Computed values

According to ωB97M-V/C-PCM//B3LYP-D4 with no outer waters and a literature proton hydration energy, the aqueous equilibrium [GeCl3(OH)] + Cl⁻ + H⁺ ⇌ [GeCl4] + H2O (remark: not checked against measurements, and ωB97M-V/SMD's mean absolute error on binding constants is 8.1 log units) has a decimal logarithm of the equilibrium constant K at 25 °C of -3.7.
At the B3LYP-D4/C-PCM with no outer waters level, the aqueous [Si(C₄H₄O₅)(OH)₂(H₂O)] complex (trigonal bipyramidal, singlet, ligand bound by 1 alcohol O and 1 carboxyl O, protonated at carboxyl O; ligand, in any protonation state: L-malate) shows a bond length from Si to the ligand's alcohol O of 1.665 Å, a length of the bond between Si and the carboxyl O of the ligand of 1.767 Å, a bond distance between silicon and the hydroxyl oxygen of 1.644 Å and a silicon–water bond length of 2.014 Å.
At the hybrid DFT (HSE06) level, P21/c-phase Hf₀.₅Zr₀.₅O₂ with 3.12% of the cation sites taken by Ta and 1.56% of the anion sites taken by N (zero external stress, random alloy modelled by one Zr₁₆Hf₁₅TaO₆₃N SQS) (remark: not checked against measurements) shows a mean high-frequency relative permittivity of 4.46.
At the DFT (r2SCAN) level, Fe substituting for Zn at the (111) coherent twin boundary in ZnSe (F-43m, No. 216) (rotation twin, q = +1) shows a local magnetic moment on Fe in the site adjacent to the fault plane of 3.77 μB and a magnetic moment of Fe far from the fault of 3.77 μB.
According to B2GP-PLYP-D3(BJ)//ωB97X-D3(BJ), Br⁻ formation from gaseous TiCl₃Br by electron-induced ion-pair dissociation, leaving TiCl₃⁺ (remark: not checked against measurements) has a 0 K thermochemical threshold energy of 8.94 eV.
At the ωB97M(2)//PBE0-D3(BJ) level, the gas-phase reaction Ti(OMe)3(OtBu) → Ti(OH)(OMe)3 + Me2C=CH2 (remark: not checked against measurements) shows a reaction enthalpy change, ΔH_rxn (298 K) of 79.0 kJ mol⁻¹.
According to optB88-vdW//rev-vdW-DF2, Ni/Si-terminated NiSi(111) with adsorbed CH₃CH(CH₃)NC(CH₂)NC(CH₃)CH₃ (remark: the same calculation in rev-vdW-DF2 missed its lab check) has a formation energy taking CH₄(g), NH₃(g) and H₂(g) as reference states of 5.70 eV.
According to ωB97M-V/SMD//B3LYP-D4, the aqueous cleavage of the Al-O bond of Al(OH)2(H2O)-OAl(OH)2(H2O) (a cluster model of Al2O3) by NH3 (3 further explicit waters, etchant at 1 mol/L, a path on which the metal first binds the new group) (remark: this method missed its lab check; includes the metal's uptake of water; the metal may hold too few waters; forms with a further bridge, which can be much lower, were left out) has a ΔE_elec of the reactant complex vs. separated reactants of -111.0 kJ mol⁻¹, an electronic energy of the Al–N bond-forming first transition state with respect to the separated reactants of -63.8 kJ mol⁻¹, a ΔE_elec (separated reactants → INT, bond intact, new metal-bound group other than H2O) of -104.3 kJ mol⁻¹, an electronic energy of the second transition state (Al–O bond breaking) with respect to the isolated reactants of -63.7 kJ mol⁻¹ and a relative electronic energy of the product complex (separated reactants set to zero) of -79.3 kJ mol⁻¹.
At the ωB97M-V/SMD//B3LYP-D4 level, the aqueous cleavage of the Si-N bond of Si(NH2)3-N(SiH3)2 (a cluster model of silicon nitride) by NH3 (3 further explicit waters, etchant at 1 mol/L, associative path) (remark: this method missed its lab check) shows a relative Gibbs energy of the pre-reactive complex (25 °C, separated reactants as zero) of 22.0 kJ mol⁻¹, a Gibbs energy of activation for TS1 measured from the separated reactants (Si-O formation and H transfer, 25 °C) of 93.1 kJ mol⁻¹, a ΔG(INT1, adduct) at 25 °C relative to separated reactants of 5.0 kJ mol⁻¹, a Gibbs free energy change from the separated reactants to the second intermediate, an adduct, at 25 °C of 67.9 kJ mol⁻¹, a G_rel of the 3rd TS (Si–N bond scission with H transfer, T = 25 °C, zero at isolated reactants) of 117.5 kJ mol⁻¹ and a ΔG(separated reactants → product complex) at 25 °C of 27.7 kJ mol⁻¹.
According to rev-vdW-DF2, the band of the scissor of NH2 bonded to Si (mixed with the antisymmetric deformation of CH3 bonded to N; one mode per cell) at the reacting site after the step N-H* + SiMe2(NMe2)2 → N-SiMe2(NMe2)* + HNMe2 on β-Si₃N₄(0001) with 6.0 NH₂/nm² and 6.0 NH/nm² (computational cell 1.5 nm² in area) (remark: such values missed their lab check in r2SCAN+rVV10; the product may have lower forms) has a wave number (harmonic) of 1488 cm^-1.
At the harmonic transition-state theory on optB88-vdW//rev-vdW-DF2 level, the reaction Ti(NH₂)Cl₂* + H* → Ti(NH₂)Cl* + HCl* on the N/Ti-terminated TiN(100) surface (remark: the same calculation in rev-vdW-DF2 missed its lab check on barriers; only an estimate, as no saddle converged; a reactant or product has no intact minimum) shows a log10 of the forward rate constant in s⁻¹ at 200 °C, per site at unit coverages of -9.3, a log10 of the forward rate constant in s⁻¹ at 300 °C, per site at unit coverages of -5.3 and a log10 of the forward rate constant in s⁻¹ at 400 °C, per site at unit coverages of -2.4.
According to scalar-relativistic r2SCAN, the Ga–Rb pair (neutral atoms, isolated) (unrestricted formalism, lowest electronic state obtained) has a ⟨S**2⟩ at r = 0.6 Å of 6.01, a ⟨S**2⟩ at r = 0.7 Å of 2.02, a ⟨S**2⟩ at r = 0.8 Å of 2.02, a ⟨S**2⟩ at r = 0.9 Å of 2.01, a ⟨S**2⟩ at r = 1 Å of 2.01 and a ⟨S**2⟩ at r = 1.1 Å of 2.01.